Simulation summary

Compound; Space group; Case; Theory; Result
MnPd2Sb2Sc; P-4m2; u: 9.0, double counting: fixed, bands: r2scan, kelvin: 600; r²SCAN+DMFT at 600 K with U = 9 eV and a fixed double counting; "resistivity's change with a tenth of the assumed scattering rate 20 %; paramagnet's power factor at 600 K by DMFT 1.8 μW/(cm K²); paramagnet's electronic thermal conductivity at 600 K by DMFT 8.5 W/(m K)"
Bi4Ru3IrO14; R-3m; double counting: following, bands: r2scan, kelvin: 600; r²SCAN+DMFT at 600 K; resistivity's change with a tenth of the assumed scattering rate 59 %
η-carbide CFe6W6; -; double counting: fixed, bands: r2scan, kelvin: 600; r²SCAN+DMFT at 600 K with a fixed double counting; "resistivity's change with a tenth of the assumed scattering rate 43 %; paramagnet's electronic thermal conductivity at 600 K by DMFT 18.9 W/(m K)"
Ag4Au4V; I4/mmm; double counting: fixed, bands: r2scan, kelvin: 600; r²SCAN+DMFT at 600 K with a fixed double counting; "resistivity's change with a tenth of the assumed scattering rate 37 %; paramagnet's power factor at 600 K by DMFT 3.2 μW/(cm K²); paramagnet's electronic thermal conductivity at 600 K by DMFT 20.8 W/(m K)"